Computed values

When Ge dangling bond with two Ge and one O back bonds near the Ge(001)/GeO2 interface (0.9 Å into the Ge from interface 1, total charge 0, reaction: among the atoms of Ge-H + HCl, a step that breaks Ge-H and O-H and forms Ge-Cl and H-H) is calculated with r2SCAN+rVV10 (remark: one path at one site in one model; a more direct path may be much lower; not checked against measurements), the relative energy of the transition structure (zero: neutral passivated defect alone + gaseous HCl) is 1.11 eV.

We ran G0W0@ωB97X-D3(BJ)//ωB97X-D3(BJ) on gaseous FeO2 (name: iron dioxide) (remark: not checked against measurements; a ground state's spin is unsure) and found that its ionization energy of occupied level 1, counted from the highest, degenerate levels grouped is 10.6 eV, its ionization energy of occupied level 2, counted from the highest, degenerate levels grouped is 10.8 eV, its ionization energy of occupied level 3, counted from the highest, degenerate levels grouped is 11.1 eV, its ionization energy of occupied level 4, counted from the highest, degenerate levels grouped is 11.8 eV, its ionization energy of occupied level 5, counted from the highest, degenerate levels grouped is 11.9 eV and its ionization energy of occupied level 6, counted from the highest, degenerate levels grouped is 12.2 eV.

When a Zn atom (with a share of the trapped electrons; neighbours O at 1.90 and 2.01 Å; nearest metal In at 2.55 Å; 1.17 Å from the defect) at an O vacancy (charge 0; the missing O was bonded to 1 In and 2 Zn; nearest metals Zn at 1.2 Å, In at 1.8 Å, Zn at 2.5 Å, Zn at 3.3 Å and Zn at 3.3 Å) in amorphous oxide with a metal composition of In:Ga:Zn = 2:1:3 is calculated with LAK ΔSCF on r2SCAN geometries (remark: not checked against measurements; a learned potential made the glass), the ΔEB(Zn 2p) with respect to the pristine-film Zn average is 0.58 eV.

We ran r2SCAN+rVV10//rev-vdW-DF2 on the sublimation Fe2(iPr-amd)4(s) → Fe2(iPr-amd)4(g) (molecular crystal, space group C2/c, 2 formula units per primitive cell) (remark: the same calculation in rev-vdW-DF2 missed its lab check on differences between like compounds) and found that its electronic energy change on sublimation (no vibrational terms) is 178.4 kJ mol⁻¹ and its subl. enthalpy (298 K, ΔE_static − 2RT approximation) is 173.4 kJ mol⁻¹.

We ran r²SCAN on Co occupying an Al site at the coincidence-site-lattice Σ7 (321)[-111] symmetric tilt boundary in CsCl-type RuAl (substituting for Al 2.2 Å from the boundary plane, one solute atom per 1.00 nm²) (remark: not checked against measurements) and found that its bulk-to-segregation-site energy difference for the solute, substitutional in bulk RuAl as reference (negative = exothermic segregation) is -0.09 eV.

We ran r²SCAN on the 96 O atoms in amorphous oxide with a metal composition of In:Ga:Zn = 1:3:2 (defect-free, quenched sample 6) (remark: not checked against measurements; a learned potential made the glass) and found that its initial-state O 1s BE shift vs. the overall O mean, averaged over the 11 atoms with 1 In and 2 Ga nearest neighbors is -0.01 eV, its initial-state ⟨ΔEB⟩ for O 1s (3 sites coordinated by 1 In, 2 Ga and 1 Zn, relative to ⟨EB⟩ of all O sites) is 0.16 eV, its initial-state ⟨ΔEB⟩ for O 1s (10 sites coordinated by 1 In, 1 Ga and 1 Zn, relative to ⟨EB⟩ of all O sites) is -0.20 eV and its initial-state ⟨ΔEB⟩ for O 1s (12 sites coordinated by 1 In, 1 Ga and 2 Zn, relative to ⟨EB⟩ of all O sites) is 0.10 eV.

We ran r2SCAN+rVV10 on the reaction O-H* + O-Cu(hfac)* → (O)2Cu* + Hhfac (later ligand exchange; following O-H* + Cu(hfac)2 → O-Cu(hfac)* + Hhfac; the grafted Cu is bonded to one O and one OH of the surface) on OH-covered a-SiO2 with 4.1 OH nm⁻² (1.45 nm² cell) (remark: one patch of a glass that a learned potential made) and found that its QTAIM (Bader) charge of the reacting H atom at the transition state is 0.65 e and its QTAIM (Bader) charge of the reacting Cu atom at the transition state is 1.28 e.

When interfacial Ge in the Mo(110)/Ti-TiN(111) coincidence interface (Ti-terminated TiN) (substituting on the most compressed Mo site, one solute atom per 0.98 nm², matched at 14:13 surface cells, rotated by 0.8°, TiN strained by 0.2% and -2.7%) is calculated with r²SCAN (remark: not checked against measurements; an idealized interface, with no sites tried inside the TiN), the solute segregation energy, referenced to a substitutional site in bulk Mo (negative values favour segregation) is 0.10 eV.

We ran r2SCAN+rVV10 on the short-circuited Al/BaTiO3/Al heterostructure (tetragonal P4mm film, all layers (001)-oriented) (16 cation planes thick, ending in TiO2 below and BaO above, fcc Al strained to fit the film, started as one domain, polarized away from the top interface, at the interface that the polarization points toward) (remark: not checked against measurements; an electrode reconstructed) and found that its distance along the interface normal from the film's last cations to the 1st electrode layer is 2.03 Å, its buckling of the first electrode layer is 0.01 Å, its Bader charge per unit area of the electrode half nearer the interface is 6.14 e/nm², its mean O Bader charge (outermost O sites of the film) is -1.47 e and its maximum height of the film's O atoms above its outermost cation plane is 0.14 Å.

We ran HSE06 on Ir on Al's site in Al4Sb3As in P-43m (an ordered alloy) (remark: spin-orbit coupling matters here, and is left out; less sure for a partly filled d or f shell; a lower state may be missing) and found that its (1+/0) CTL above the VBM is 0.36 eV, its (1+/0) CTL below the CBM is 1.06 eV, its (0/1-) CTL above the VBM is 1.07 eV and its (0/1-) CTL below the CBM is 0.35 eV.

We ran r²SCAN on an O atom (bonded to 4 Zn; 2.83 Å from the defect) at interstitial H (charge -1; as a hydroxyl; nearest metals Zn at 2.5 Å, Zn at 2.6 Å, In at 2.7 Å, In at 2.8 Å and In at 3.1 Å) in amorphous oxide with a metal composition of In:Ga:Zn = 1:3:6 (remark: such values missed their lab check; a learned potential made the glass; metals trap two of the electrons, and in HSE06 such forms are almost never as stable as charge +1) and found that its C_Q(¹⁷O) is 0.75 MHz and its EFG asymmetry parameter η is 0.87.

We ran HSE06 on O on N's site next to a vacancy of N in β-Si3N4 in P63/m (on the N site with 3 Si neighbours at a mean 1.73 Å and the N site with 3 Si neighbours at a mean 1.74 Å, net spin 1 μB at charge -1 and 0 μB at charge -2) (remark: such values missed their lab check) and found that its Franck–Condon energy EFC in final charge state -1, from the ground-state geometry of initial charge state -2 is 1.02 eV, its Huang–Rhys factor S for relaxation in charge state -1 from the geometry of charge state -2 is 29, its 1D effective phonon energy ħΩ, charge -1, -1/-2 CCD is 30 meV, its Franck–Condon energy EFC in final charge state -2, from the ground-state geometry of initial charge state -1 is 0.87 eV, its Huang–Rhys factor S for relaxation in charge state -2 from the geometry of charge state -1 is 21 and its 1D effective phonon energy ħΩ, charge -2, -1/-2 CCD is 35 meV.

When CH3CH2OH(ads) → CH2CH2OH(ads) + H(ads) on Mo(110) at a C6H6 precoverage of 1.7 nm⁻² (1.75 nm² cell) is calculated with r2SCAN+rVV10//rev-vdW-DF2 (remark: not checked against measurements), the surface reaction energy ΔE, each adsorbate in its own cell is -0.59 eV.

When the point defect Ca_Ta in N1 Ta1 in P-62m, no. 189 (the lowest of the inequivalent sites, rich limits set by the pure elements or spontaneous vacancies, ignoring other compounds) is calculated with optB86b-vdW on r2SCAN geometries (remark: not checked against measurements; may not be converged with the cell's size), the defect formation energy of dissolved Ca, Ta-rich chemical potentials, bulk Ca reference is 0.36 eV and the defect formation energy of dissolved Ca, N-rich chemical potentials, bulk Ca reference is -2.32 eV.

We ran HSE06 on V_O near the orthorhombic HfO2(100)/amorphous Al2O3 interface (0.1 Å into the orthorhombic HfO2 from interface 2, at a site bonded to 1 Al + 2 Hf) (remark: one site in one model) and found that its total spin magnetisation in charge state 0 is 0.00 μ_B and its shortest distance between neighboring atoms across the vacancy, Al-Hf, charge state 0 is 3.08 Å.

We ran HSE06 on a Ga dangling bond (backed by three N) with the Ga replaced by Mg, near the interface of SiO2 on the polar faces of Al0.25Ga0.75N (0.6 Å into the Al0.25Ga0.75N from interface 1, the metal face, (0001), of Al0.25Ga0.75N against SiO2) (remark: one site in one model; a hybrid's energy for a metal is a doubtful reference; not checked against measurements) and found that its passivation reaction energy (negative if exothermic) exchanging atoms with hcp Mg and α-Ga (Fermi level at mid-gap of Al0.25Ga0.75N) is -0.80 eV.

We ran r²SCAN on an O vacancy with added H near the interface of orthorhombic Hf0.5Zr0.5O2(100) on amorphous Al2O3 (0.0 Å into the amorphous Al2O3 from interface 1) (remark: one site in one model; not checked against measurements) and found that its binding energy (positive if bound) relative to interstitial H 6.5 Å into the orthorhombic Hf0.5Zr0.5O2 (Fermi level at the CBM of orthorhombic Hf0.5Zr0.5O2) is 0.84 eV.

When an additional cobalt atom in the amorphous HfAl2O5 matrix (charge +3, mean over cells' lowest sites) is calculated with r²SCAN (remark: a learned potential made the glass), the QB(Co) is 1.60 e and the net spin moment is 4 μ_B.

When a nearest-neighbor N_O–V_Ga pair in monoclinic Ga2O3 (on the Ga site with 4 O neighbours at a mean 1.84 Å and the O site with 3 Ga neighbours at a mean 1.87 Å, net spin 1 μB at charge +1 and 2 μB at charge 0, in a metastable form at charge +1) is calculated with HSE06 + one-dimensional multiphonon theory (remark: it has rearranged away from the named sites; the same atoms are lower as another defect; one charge is never the lowest (negative U); one vibration describes it poorly; the host also self-traps holes; such values missed their lab check badly, and real capture can be far faster), the direct nonradiative multiphonon hole capture cross section at T = 300 K, initial charge state 0 is 7.6e-18 cm², the direct nonradiative multiphonon hole capture cross section at T = 150 K, initial charge state 0 is 7.4e-18 cm², the direct nonradiative multiphonon hole capture cross section at T = 450 K, initial charge state 0 is 1e-17 cm², the nonradiative hole capture coefficient at 300 K, direct multiphonon emission, for a centre initially in charge state 0 is 4.6e-11 cm³/s and the Ea of the hole-capture cross-section σp(T) around 300 K (initial charge state q = 0) is 0.01 eV.

When Ru randomly substituted for W in C1 W1 in P-6m2, no. 187 (11.8 per 100 lattice sites, or 24% of the W sites) is calculated with PBEsol, the theoretical density is 14.5 g/cm³ and the ΔV/V0 vs. the defect-free crystal with equal site count (uncertainty ≥ 0.5 percentage points) is -1.6 %.

When an O atom (of a hydroxyl; neighbours In at 2.25 Å (which has 5 O), In at 2.28 Å (6 O), In at 2.36 Å (7 O); H at 1.013 Å; 1.01 Å from the defect) at interstitial H (charge -1; as a hydroxyl; nearest metals In at 2.5 Å, In at 2.5 Å, In at 2.6 Å, In at 2.8 Å and In at 3.2 Å) in amorphous In-Ga oxide (In:Ga = 3:1) is calculated with HSE06 on r2SCAN geometries (remark: such values missed their lab check; a learned potential made the glass; metals trap two of the electrons, and in HSE06 such forms are almost never as stable as charge +1; includes a lasting rearrangement of the glass; the sign means little, as η is near 1), the C_Q(¹⁷O) is -3.61 MHz and the EFG asymmetry parameter η is 0.97.

When a shorted MIM capacitor with a wurtzite Zn0.67Mg0.33O(0001) dielectric and W(110) electrodes (8 cation planes thick, ordered alloy with zigzag chains of the rarer cation, bcc W strained to fit the film, single domain) is calculated with r2SCAN+rVV10 (remark: not checked against measurements; the electrode is strained by up to 5.7%; an interface reacted), the out-of-plane strain ε33 at the film's midplane (reference: bulk at the same in-plane lattice) is 0.2 %.

We ran optB88-vdW//rev-vdW-DF2 on the elementary step *Al(CH2CHCH2)(N(CH3)2) → *Al(CH2CHCH2) + *N(CH3)2 on the Al termination of Ni2Al3(10-11) (remark: the same calculation in rev-vdW-DF2 missed its lab check) and found that its barrier height from the adsorbed reactant to the transition state is 0.82 eV.

We ran HSE06 on r2SCAN geometries on a Zn atom (with a share of the trapped electrons; neighbours O at 2.00, 2.04 and 2.07 Å; nearest metal Zn at 2.82 Å; 1.68 Å from the defect) at an O vacancy (charge 0; the missing O was bonded to 4 Zn; nearest metals Zn at 1.7 Å, Zn at 1.8 Å, Zn at 1.9 Å, Zn at 2.1 Å and Zn at 3.2 Å) in amorphous In-Zn oxide (In:Zn = 1:5) (remark: such values missed their lab check; a learned potential made the glass; it may ionize in a larger cell; the sign means little, as η is near 1) and found that its nuclear quadrupole coupling constant C_Q of ⁶⁷Zn is 18.8 MHz and its EFG asymmetry parameter η is 0.89.

When cubic BN (F-43m) containing 5.3×10²¹ cm⁻³ substitutional Si on N sites (6.25% site fraction) (periodic array of neutral dopants, at the undoped r2SCAN lattice, site symmetry -43m, no spin-orbit coupling) is calculated with HSE06 on r2SCAN geometries (remark: not checked against measurements; another form is close in energy, and other methods may prefer it; its carriers are neither clearly free nor bound; the valence band edge is ill-defined), the calculated mean energy of the lowest minority-spin impurity band in the gap above the valence band edge is 1.95 eV, the calculated lowest minority-spin in-gap impurity band, lower edge relative to the valence band maximum is 1.63 eV, the calculated minority-spin lowest impurity band in the gap, top above the valence band maximum is 2.67 eV, the occupation of the lowest in-gap minority-spin impurity band is 89 %, the Si site-projected fraction of the lowest minority-channel impurity band in the gap is 28 % and the projection of the lowest minority-spin in-gap impurity band onto the atoms adjacent to Si is 35 %.

When the point defect N_O in anatase (TiO2) (net spin 2 μB at charge +3 and 1 μB at charge +2, in a metastable form at charge +3) is calculated with HISS (remark: one charge is never the lowest (negative U); a lower electronic state was found; one vibration describes it poorly; such values missed their lab check), the Huang–Rhys factor S for relaxation in charge state +3 from the geometry of charge state +2 is 61, the 1D effective phonon energy ħΩ, charge +3, +3/+2 CCD is 27 meV, the Huang–Rhys factor S for relaxation in charge state +2 from the geometry of charge state +3 is 54, the 1D effective phonon energy ħΩ, charge +2, +3/+2 CCD is 30 meV and the 0 K emission peak width (FWHM) for capture of a CBM electron by the +3 charge state is 0.49 eV.

We ran r2SCAN on r2SCAN+rVV10 geometries on an isolated AlN(0001) slab of 2 cation planes built from the P6_3mc wurtzite phase (2×2 cell, with 3 × (OH⁻ added on the positive face and H⁺ added on the negative face) per 33 Å² cell) (remark: not checked against measurements; it may have no barrier to the lower form; rough, as the bare film leaves this phase; only metastable) and found that its E(products) − E(reactants) per pair of charges put on the faces when the bare slab takes up H2O is -1.909 eV.

We ran ωB97X-D3(BJ) on the gas-phase abstraction by OH from Rh(EtCp)(CO)2 giving Rh(cyclo[C(CH2CH2)CHCHCHCH])(CO)2 and H2O and found that its Δ‡S at 298 K and 1 bar (doublet PES, referenced to separated reactants) is -149.0 J/(mol K) and its vibrational zero-point component of Δ‡H on the doublet PES referenced to the separated reactants is -5.4 kJ mol⁻¹.

When Ga on Zr's site next to a vacancy of O in monoclinic ZrO2 in P21/c (charge +2, spin 1/2, on the O site with 3 Zr at a mean 2.09 Å, about C1 symmetry, nucleus: O with 3 Zr at 2.02 to 2.26 Å, 2.54 Å from the atom with the most spin) is calculated with DD-PBE0 on HSE06 geometries, the ¹⁷O isotropic hyperfine coupling constant is -17.8 MHz, the electron–nuclear dipolar coupling constant T for ¹⁷O (A∥ = A_iso + 2T) is -14.2 MHz, the eQV_zz/h at the ¹⁷O nucleus is -1.47 MHz and the N↑ − N↓ in the atom's Voronoi cell is 0.082 electrons.

We ran optB88-vdW//rev-vdW-DF2 on CCCHCC adsorbed on (110)-oriented, Al/Co-terminated CoAl after prior adsorption of 3.3 I atoms per nm² (0.91 nm² cell) (remark: the same calculation in rev-vdW-DF2 missed its lab check on clean surfaces) and found that its ΔEf [CH4(g)/H2(g) reference] is 7.84 eV and its change in adsorption energy relative to the clean surface (positive = weaker binding) is 0.79 eV.

We ran transition-state theory with Eckart tunneling on ωB97M-V//ωB97X-D3(BJ) on the gas-phase protolysis SnCl2 + PH3 → Sn(PH2)Cl + HCl (remark: this method missed its lab check on rates) and found that its log10 of the high-pressure-limit rate constant (cm³ molecule⁻¹ s⁻¹) at 100 °C is -26.0, its log10 of the high-pressure-limit rate constant (cm³ molecule⁻¹ s⁻¹) at 200 °C is -23.2, its log10 of the high-pressure-limit rate constant (cm³ molecule⁻¹ s⁻¹) at 300 °C is -21.4 and its log10 of the high-pressure-limit rate constant (cm³ molecule⁻¹ s⁻¹) at 400 °C is -20.1.

We ran r2SCAN+rVV10 on the reaction Al(CH3)3(g) → Al(CH3)2* + CH3* (dissociative adsorption) at two atoms of one trimer (bare As and bare As) on clean InAs(111)B-2×2 (1.92 nm² cell) (remark: not checked against measurements; other bonds change too) and found that its overall reaction energy, from the separated reactants to the product is 0.55 eV.